Calculations on a zirconium atom occupying a titanium lattice site in tetragonal Ti2HfN3 (space group I4/mmm) (doped with 10% zirconium) with PBEsol yield an electronic DOS in a window of about ±0.4 eV centered on the Fermi energy of 0.370 states/eV per atom.